Calculated properties

Calculations on Li_Nb[0] in lithium tantalum niobium oxide Li2TaNbO6 in R3, #146 (cell size N_atoms = 40) with mBJ yield a theoretical width of the largest electronic gap close to EF of 3.946 eV and a theoretical HOMO-LUMO gap of 0.000 eV. Calculations on the (11-20) surface plane of magnesium indium aluminum oxide MgInAlO4 in R3m, #160 (6.6 Å slab) with DFT (PBE) yield an ionization energy of 5.99 eV. With RPBE, we obtain for the (001) surface of scheelite-type HfSiO4 in I41/a (7.9 Å film) an ionization energy of 7.19 eV. Calculations on the (11-20) surface of HgGeSb2 in R3m (4.5 Å film) with DFT (LDA) yield an ionization energy of 5.00 eV. With DFT (PBEsol), we obtain for Sn2GeW3O15 in Cm, #8 a V/N of 12.1 Å³/atom. With DFT (r2SCAN), we obtain for the cadmium magnesium zinc telluride Cd4Mg3ZnTe8 in I-4m2, #119 (remark: doubtful: it includes the strain energy of another functional's geometry) a mixing energy relative to CdZnTe2 and CdMgTe2 in the P-4m2 structure of 3.314 meV per atom. With PET-OMat-S (machine-learned potential), we obtain for Tl3AsSeS2 in Cm, #8 a compression modulus of 12 GPa. With DFT (LDA), we obtain for the (11-20) surface plane of strontium cadmium fluoride SrCdF4 in R-3m, #166 (5.9 Å slab) a specific surface energy of 0.80 J/m². Calculations on the (110) surface plane of potassium hydride KH in Fm-3m, #225 (11.9 Å slab) with vdW-DF-C09 yield a theoretical Eg^dir of 3.046 eV. With PET-MAD-S 1.6+D3(BJ) (machine-learned potential), we obtain for wurtzite BeSe(11-20) in P6_3mc, #186 (11.0 Å slab) a specific surface energy of 0.66 J/m². Calculations on GeSi2 in Cm, #8 with DFT (PBE) yield a theoretical width of the largest electronic gap close to EF of 0.312 eV and a theoretical HOMO-LUMO gap of 0.312 eV. With r²SCAN+D3(BJ)-ATM, we obtain for an ultrathin sheet of tungsten molybdenum selenide WMoSe4 in Pmmn, #59 (2 layers thick) an ionization energy of 5.28 eV. Calculations on GeSi5N8 in I-4, #82 with DFT (r2SCAN) yield a theoretical width of the largest electronic gap close to EF of 4.041 eV and a theoretical HOMO-LUMO gap of 4.041 eV. With DFT (PBE), we obtain for cubic GaMo4S8(001) (4.9 Å slab) a specific surface energy of 0.41 J/m². Calculations on the lead aluminum gallium oxide PbAlGaO4 in Cc, #9 with DFT (PBEsol) yield a conduction-band effective mass of 1.03 m_e. Calculations on the (0001) surface of WMo2 in P-3m1 (10.9 Å film) with r²SCAN+rVV10 yield a work function of 4.11 eV. In experiments on TiO2 (anatase, I41/amd), the ionisation energy is 7.3 eV (valence band maximum relative to vacuum). Calculations on the (100) surface plane of anatase (TiO2) (3.8 Å slab) with DFT (PBEsol) yield an ionization energy of 7.43 eV. With DFT (PBEsol), we obtain for Cd_In in indium aluminum antimonide InAlSb2 in R3m, #160 (1/7 substitution) (remark: doubtful) a ΔE_sub of 0.43 eV. Calculations on CuPt-type Ga2AsSb with DFT (PBE) yield an a-axis lattice constant of 4.235 Å, a c lattice constant of 20.75 Å, a D_calc of 5.195 g/cm3, an average nearest-neighbor distance ⟨dNN⟩ of 2.542 Å and a separation of the closest pair of atoms of 2.488 Å. Calculations on V_N[0] (next to 2 Al and 2 Ga) in aluminum gallium nitride AlGaN2 in P-4m2, #115 (32-site supercell, all Δμ = 0 relative to the elemental phases) with r²SCAN+D3(BJ)-ATM yield a formation energy of 5.19 eV. As measured, (In0.25Ga0.75)2O3 (alloy) has a band gap of 4.55 eV (film). With hybrid DFT (HSE06), we obtain for the indium gallium oxide InGa3O6 in R3, #146 a theoretical band gap Eg of 3.56 eV. Calculations on Sb substituting for Te in TlBiSeTe in R3m (1 in 7) with DFT (PBEsol) yield an a-axis lattice constant of 4.366 Å, a c lattice constant of 22.55 Å, a mean dopant–neighbour distance over the 6 closest atoms of 3.168 Å and a volume change per atom of -1.852 %. Calculations on intermetallic AgCuAl2(110) in Pmmm, #47 (10.2 Å slab) with DFT (PBEsol) yield an average nearest-neighbor distance ⟨dNN⟩ of 2.594 Å, a film thickness (nucleus to nucleus) of 8.414 Å and a separation of the closest pair of atoms of 2.494 Å. Calculations on a (110) surface slab of aluminum antimonide AlSb (≈8 Å thick, Sb → P substitution at the outermost Sb sites) with hybrid DFT (HSE06) yield a theoretical band gap Eg of 0.00 eV.